First-principles data

Al₃Co₄Ge (space group P4/mmm), biaxially strained by -1% in the (001) plane / DFT (r2SCAN) / volume: 11.3 Å³/atom
V4C3 (space group Cmmm) / GFN1-xTB (tight binding) / volume: 9.7 Å³/atom
Li₄IClBr₂ (space group I4̄) / DFT (LDA) / formation energy: -1.79 eV/atom
HfZnCu₂S₂Te₂ (space group Fmm2), pressure: 4 GPa / HISS / volume: 22.6 Å³/atom
ScYS₄ (space group P1̄) / DFT (PBEsol) / volume: 20.5 Å³/atom
Al₅P₄As (space group I4̄m2) / SCAN (remark: doubtful) / electron effective mass: 0.34 m_e
NbPb₂O₄ (space group I4/mmm) / optB86b-vdW / density of states within about 0.2 eV of the Fermi level: 0.467 states/eV per atom
In2Cu (space group C2/c) / HSE12 / volume: 20.6 Å³/atom
In₇As₂Bi₅ (space group R3m) / PET-MAD-S 1.6 (machine-learned potential) (remark: without LO-TO splitting) / highest zone-center phonon: 205 cm-1
AuTaTi₂ (space group Ama2), using the Ti₂VAu cell parameters / DFT (r2SCAN) / theoretical band gap: 0.00 eV
Ag₃Mg₂Ca (space group P4/mmm) / DFT (PBEsol) (remark: without LO-TO splitting) / highest zone-center phonon: 232 cm-1
In₂O₃ (space group R3m) / DD-r²SCANH / theoretical band gap: 2.80 eV [experiment: In2O3 (cubic bixbyite, Ia-3): optical gap 3.75 eV]
Zr₂Lu₂S₇ (space group Fd3̄m) / hybrid DFT (HSE06) / theoretical band gap: 1.31 eV
BiZnCu (space group F4̄3m) / DFT (PBEsol) / bulk modulus: 78 GPa
ZrHfO₄ (space group Cmmm), pressure: 9 GPa / hybrid DFT (HSE06) / theoretical band gap: 5.34 eV
IrTa (space group Cmmm) / HSE12s / theoretical band gap: 0.00 eV